Simulation summary

Crystal & Space group & Theory & Result \\
\hline
hexagonal Ac2Ni2I & P-6m2 & r²SCAN+rVV10 & ħω_p 2.50 eV; square root of the mean-square Fermi velocity 2.93 ×10⁵ m/s; figure of merit ρ_0λ 24.3 ×10⁻¹⁶ Ω m²; smallest principal plasma frequency 1.40 eV; maximum plasma energy ħω_p 2.90 eV; ρλ product along the best axis 18.7 ×10⁻¹⁶ Ω m² \\
monoclinic C2H5ClCuO4 & P21/c & r²SCAN+rVV10 & size of the Cl NMR quadrupolar coupling C_Q 22.2 MHz; highest-frequency Cl NQR line 11.8 MHz \\
trigonal Rb3Pa2PuO9 & P-3m1 & r2SCAN meta-GGA & in-plane electron effective mass m*_ab 18 m0 \\
monoclinic CuBr2 & C2/m & r²SCAN+rVV10 & calculated minimum vertical gap between the valence and conduction bands 0.94 eV \\
tetragonal La4In2O & I4/mmm & r2SCAN meta-GGA & principal component of the electric field gradient at the indium site -2.36 ×10²¹ V/m²; η of the EFG at In 0.00; size of the In NMR quadrupolar coupling C_Q 44.0 MHz; highest-frequency In NQR line 7.34 MHz; principal component of the electric field gradient at the oxygen site 5.02 ×10²¹ V/m²; η of the EFG at O 0.00 \\
LiLaPH & P4/nmm & r2SCAN meta-GGA & number of electrons in occupied 5d states per La atom 1.9; number of electrons in occupied 4f states per La atom 0.2; occupied La 4f band center relative to the valence band maximum -1.64 eV; number of electrons in occupied 3p states per P atom 4.3; occupied P 3p band center relative to the valence band maximum -1.60 eV; number of electrons in occupied 1s states per H atom 1.1 \\
tetragonal La2NiAuC & P4/mmm & r2SCAN meta-GGA & N(E_F) 0.78 per eV per atom \\
NbMnGaC & P-3m1 & r2SCAN meta-GGA & on-site magnetic moment m_Mn 2.48 μ_B; on-site magnetic moment m_Ga -0.06 μ_B \\
trigonal LiAcSbH & P3m1 & r2SCAN meta-GGA & m_h (∥ ab) 1.0 m0; hole eff. mass (c direction) 3.5 m0 \\
hexagonal Ba7SiO4(BO3)3Br & P63mc & r2SCAN meta-GGA & elastic constant C11 100 GPa; elastic constant C12 50.5 GPa; elastic constant C13 52.1 GPa; elastic constant C33 132 GPa; elastic constant C44 34.4 GPa \\
triclinic In(IO3)2(OH)·H2O & P-1 & r²SCAN+rVV10 & number of electrons in occupied 5s states per In atom 0.5; occupied In 5s band center relative to the valence band maximum -5.33 eV; number of electrons in occupied 5p states per In atom 0.8; occupied In 5p band center relative to the valence band maximum -3.77 eV; number of electrons in occupied 1s states per H atom 0.3; occupied H 1s band center relative to the valence band maximum -5.99 eV \\
tetragonal Ti4Pd5Zn & P4/mmm & r2SCAN meta-GGA & principal component of the electric field gradient at the zinc site -0.80 ×10²¹ V/m²; η of the EFG at Zn 0.00; size of the Zn NMR quadrupolar coupling C_Q 2.37 MHz; highest-frequency Zn NQR line 0.712 MHz \\